Task: estimate the GGA-PBEsol result for the band of the bend of SiH bonded to Ge and two Si (mixed with the bend of SiH bonded to three Si; 2 modes per cell) at the reacting site after the step SiH2Cl2(g) → SiHCl2* + H* (at two bonded surface atoms (bare Ge and bare Ge)) on otherwise hydrogen-terminated Si(110) surface (cell area 1.3 nm²) (remark: not checked against measurements; the product may have lower forms; rough, from few k-points).
Answer: per-cell infrared absorption intensity summed over x and y in the surface plane 540 km/mol